Simulation summary

* Na2HgO2 (I4/mmm, no. 139): GGA-PBEsol (remark: without LO-TO splitting) maximum zone-center phonon frequency (no LO-TO splitting) 622 1/cm